Al₁₀Co₃Rh (space group P6₃/mmc) by DFT (PBE) → unit cell dimension a 7.788 Å, unit-cell edge length c 7.635 Å
Cu₃AsP₂Cl₂ (space group Fmm2), under 3 GPa pressure by PET-OMAD-S (machine-learned potential) → volume per atom 18.0 Å^3/atom
Heusler SnRh₂Mn (space group Fm-3m) by r2SCAN+rVV10 → density of states within about 0.2 eV of the Fermi energy 0.292 states/eV per atom, mean magnitude of the group velocity on the Fermi surface 6.254 10⁵ m/s, spin polarisation in the vicinity of the Fermi level 59.55 %, highest spin moment of any atom 3.999 μ_B
MgI2, sheet by DFT (r2SCAN) → mean NN distance 2.750 Å, height difference Δz between the highest and lowest atoms 3.349 Å, unit cell dimension a 4.364 Å, ⟨dNN⟩ (Mg site, 4-fold coordination) 2.750 Å